DFT results

We ran PBEsol on O at the Ru/TiN coincidence phase boundary, (0001) plane of Ru against the Ti-terminated (111) plane of TiN (Γ = 1/1.01 atoms/nm², 16:13 interface supercell, twisted by 13.9°, TiN lattice strained 0.3% and 0.3%) (remark: not checked against measurements; an idealized interface, with no sites tried inside the TiN) and found that its ΔE_seg for the lowest-energy segregation site, bulk Ru interstitial reference (negative = attractive) is -3.73 eV.
We ran RPBE on N at the coincidence interface of Ru(0001) with N-terminated WC-type TaN(0001) (Γ = 1/1.01 atoms/nm², 16:13 interface supercell, twisted by 13.9°, TaN lattice strained 2.2% and 2.2%) (remark: not checked against measurements; an idealized interface, with no sites tried inside the TaN) and found that its ΔE_seg for the lowest-energy segregation site, bulk Ru interstitial reference (negative = attractive) is -0.84 eV.
When B at the (11-21)[1-100] symmetric tilt grain boundary in hcp Ru (one solute atom per 0.84 nm²) is calculated with RPBE (remark: the same calculation in r2SCAN missed its lab check), the ΔE_seg for the lowest-energy segregation site, bulk Ru interstitial reference (negative = attractive) is -0.32 eV.
When oxygen at the coincidence-lattice interface between Ru(0001) and the Si-terminated (111) face of cubic 3C-SiC (ground-state interstitial site, one solute per 0.76 nm² of interface, 4:3 surface-cell match, rotation angle 30°, SiC under 1.4% and 1.4% in-plane strain) is calculated with r²SCAN (remark: not checked against measurements; an idealized interface, with no sites tried inside the SiC), the energy of the segregated solute minus that of the solute on an interstitial site in bulk Ru is -2.77 eV.
We ran RPBE on O at the coincidence interface of Ru(0001) with O-terminated α-quartz SiO2(0001) (Γ = 1/0.82 atoms/nm², 13:4 interface supercell, twisted by 13.9°, SiO2 lattice strained -0.9% and -0.9%) (remark: not checked against measurements; an idealized interface, with no sites tried inside the SiO2) and found that its ΔE_seg for the lowest-energy segregation site, bulk Ru interstitial reference (negative = attractive) is -3.30 eV.
When N at the coincidence interface of Ru(0001) with β-Si3N4(0001) (substituting for Ru 0.2 Å from the interface plane, one solute atom per 1.58 nm², matched at 25:3 surface cells, rotated by 30°, Si3N4 strained by 2.6% and 2.6%) is calculated with r²SCAN (remark: not checked against measurements; an idealized interface, with no sites tried inside the Si3N4; the solute relaxes over 1 Å off that site), the energy of the segregated solute minus that of the solute on an interstitial site in bulk Ru is -0.99 eV.
When nitrogen at the coincidence interface joining Ru(0001) to bcc Ta(110) (site: most stable interstitial, area per solute: 0.76 nm², matched surface cells: 6:5, rotation: 19.5°, Ta strain: 0.2% and -1.8%) is calculated with r²SCAN (remark: not checked against measurements; an idealized interface, with no sites tried inside the Ta), the energy of the segregated solute minus that of the solute on an interstitial site in bulk Ru is -3.80 eV.
When C at the coincidence-site interface formed by Ru(0001) and wurtzite-type AlN(000-1) with N termination (solute on the most open Ru site, one per 0.76 nm², 4:3 cell match, 30° rotation, AlN strain 0.5% and 0.5%) is calculated with r²SCAN (remark: not checked against measurements; an idealized interface, with no sites tried inside the AlN), the energy of the segregated solute minus that of the solute on an interstitial site in bulk Ru is 0.03 eV.